formula & case & method & remark & segregation energy relative to a substitutional site in bulk Ru (negative = favorable segregation) [eV] \\
\hline
Ar-doped (10$\bar{1}$1)[1$\bar{2}$10] symmetric tilt GB in hcp Ru & Ru substitutional site, 2.3 Å off the boundary plane, 1 solute/0.66 nm² & r2SCAN & this method missed its lab check & -0.96 \\